Calculated properties

1. La2CuSn6 (Amm2), (010) surface, 6.7 Å film: HSE06 hybrid DFT calculated electronic band gap 0.00 eV
2. Ni2AgIn2 (P3m1), (11-20) surface, 8.6 Å film: vdW-DF3-opt1 (remark: doubtful) average DOS within approximately ±0.2 eV of the Fermi level 0.634 states/eV per atom